Simulation summary

At the DFT (PBEsol) level, InGa5Sb6 [R3, no. 146] (+2% biaxial strain parallel to (0001), zero out-of-plane strain) shows a strain energy of 8.682 meV atom⁻¹ and a direction-averaged in-plane stress σip (positive for tension) of 2.238 GPa.
At the DFT (PBEsol) level, AlInSbBi [Pmm2, no. 25] (under biaxial strain of -0.8% in the (010) plane) shows a strain energy of 1.067 meV atom⁻¹ and a direction-averaged in-plane stress σip (positive for tension) of -0.659 GPa.
According to DFT (PBEsol), CdZn4S5 [R3m, no. 160] (+3.6% shear, axes [0001] and [11-20]) has a strain energy of 2.004 meV atom⁻¹ and a shear stress τ of 0.882 GPa.
At the r2SCAN meta-GGA level, BaGeAs2O8 [C2/m, no. 12] (under biaxial strain of +0.5% in the (001) plane) shows a strain energy of 0.424 meV atom⁻¹ and a direction-averaged in-plane stress σip (positive for tension) of 0.958 GPa.
According to PET-OMAD-S (machine-learned potential), Ag2CuAsTe4 [I-4, no. 82] (under biaxial strain of +1% in the (110) plane) has a strain energy of 1.230 meV atom⁻¹ and a direction-averaged in-plane stress σip (positive for tension) of 0.662 GPa.
According to PET-OMAD-S+D3(BJ) (machine-learned potential), cinnabar (mercury sulfide) (under biaxial strain of +3% in the (0001) plane) has a strain energy of 5.327 meV atom⁻¹ and a direction-averaged in-plane stress σip (positive for tension) of 1.252 GPa.
According to r2SCAN meta-GGA, YInGa2N4 [I-4, no. 82] (under biaxial strain of -1.2% in the (001) plane) has a strain energy of 1.619 meV atom⁻¹ and a direction-averaged in-plane stress σip (positive for tension) of -1.594 GPa.
According to PET-OMat-S (machine-learned potential), ThSi2-type yttrium disilicide (under biaxial strain of -1.5% in the (110) plane) has a strain energy of 4.473 meV atom⁻¹ and a direction-averaged in-plane stress σip (positive for tension) of -2.518 GPa.